First-principles data

Formula; Case; Method; Remark; W 4f7/2 BE (vs. EF, one-point calibration to experiment) [eV]; W 4f7/2 BE shift from the substrate signal [eV]
(110) surface of tungsten with a 2×1 superstructure of oxygen in threefold hollows at half-monolayer coverage; "surface W atom (bonded to 2 O and 10 W, and to Cl of the adsorbate; 1.1 Å below the adsorbate-free surface's top heavy atom) beside reacted HfCl4 (split into Cl3Hf (on O and W) and Cl (on W)), surface coverage 0.88 nm⁻²"; RPBE ΔSCF on r²SCAN+rVV10 geometries; "its lab check passed, but had no case like this; other products may be lower"; 31.94; 0.55